First-principles data

With an optimally tuned hybrid (PBE-based, with a spin-orbit correction), we obtain for beta-LiAsSe$_{2}$ a calculated optimally tuned hybrid-functional separation between the lowest direct gap and the fundamental gap of 0.09 eV.
With an optimally tuned hybrid (PBE-based, with a spin-orbit correction), we obtain for Ba1 O1 (space group No. 38) a calculated optimally tuned hybrid-functional separation between the lowest direct gap and the fundamental gap of 0.24 eV.
Calculations on B1 La1 N2 (space group No. 2) with an optimally tuned hybrid (PBE-based, with a spin-orbit correction) yield a calculated optimally tuned hybrid-functional separation between the lowest direct gap and the fundamental gap of 0.21 eV.
With an optimally tuned hybrid (PBE-based), we obtain for clinoenstatite (MgSiO$_{3}$) (space group No. 14) a calculated optimally tuned hybrid-functional separation between the lowest direct gap and the fundamental gap of 0.00 eV, an optimally tuned α$_{SR}$ of 37.7 % and a quadratic spread of the Wannier function used to tune the functional of 0.83 Å².